compound & space group & case & theory & calculated smallest direct gap [eV] & experimental value \\
\hline
orthorhombic PbCsBr$_{3}$ & Pnma, no. 62 & (010)-oriented surface, 9.1 Å slab & PBEsol+D3(BJ) & 3.149 & - \\
3R-MoS$_{2}$ & R3m, no. 160 & 2D sheet, 4-layer stack & HSE06@PBE & 2.202 & - \\
2H-ZnSe & - & (10$\bar{1}$0)-oriented surface, 3.5 Å slab & DFT-PBEsol & 2.416 & bulk ZnSe (wurtzite, P63mc): band gap = 2.8 eV \\
ordered CaCl$_{1.5}$Br$_{0.5}$ & P$\bar{6}$m2, no. 187 & (11$\bar{2}$0)-oriented surface, 9.4 Å slab & PBE+D3(BJ) & 4.054 & - \\
GeSi$_{2}$ & C2/m, no. 12 & (100)-oriented surface, H-terminated 11.8 Å slab & DFT-PBE & 0.999 & - \\
Cd2HgZn2S5 & R3m & (11-20) surface, 4.0 Å film & DFT-r2SCAN & 2.457 & - \\
Sc$_{4}$YN$_{5}$ & C2/m, no. 12 & (100)-oriented surface, 9.4 Å slab & DFT-HSE06 & 1.531 & - \\
In3P2As & P3m1 & (11-20) surface, 6.3 Å film & HSE06@PBE & 1.443 & - \\